Compound & Symmetry & Case & Theory & Remark & Result \\
\hline
triclinic C9H7As3 & P-1, triclinic & under 4 GPa & rVV10 & without LO-TO splitting & highest phonon wavenumber at q = 0 (without LO–TO splitting) 3152 cm⁻¹ \\
tetragonal Mg3Y4Ga & P4/mmm, tetragonal & - & PET-OMat-S (machine-learned potential) & - & lowest zone-centre optic mode frequency (negative when imaginary) 64.65 cm⁻¹ \\